First-principles data

Within DFT-LDA, ordered Na0.5K0.5H [R3m, No. 160] is found to have an electron effective mass of 0.46 m_e. Within SevenNet-l3i5 (machine-learned potential), Zr3Sc3Ru2Pd4 [I4/mmm] (+1.6% biaxial strain in the (110) plane, other dimensions held) (remark: without LO-TO splitting) is found to have a maximum zone-center phonon frequency (no LO-TO splitting) of 217 cm⁻¹. Cu3Sc3SeS5 [P31m, No. 157] was studied in PET-OMat-S (machine-learned potential), where its wavenumber of the lowest-lying optical phonon at the Brillouin zone centre (negative if imaginary) equals 23.46 cm⁻¹. Within PBEsol0, FrLi3S2 [P-3m1] is found to have a theoretical direct gap E_g,dir of 4.291 eV. Within DFT (PBEsol), Ti4CuGaC2 [P-6m2] is found to have a wavenumber of the lowest-lying optical phonon at the Brillouin zone centre (negative if imaginary) of 63.98 cm⁻¹. Within r²SCANh, SrVF6 [R-3m, No. 166] (+2% biaxial strain in the (11-20) plane) is found to have an atomic volume of 12.8 Å³/atom. Bi3SbTe6 [Pm, No. 6] was studied in r²SCAN+D4, where its atomic volume equals 34.8 Å³/atom. Within TM, Hf2Pt2ZnHg [C2/m, No. 12] is found to have an E_f of -0.72 eV atom⁻¹.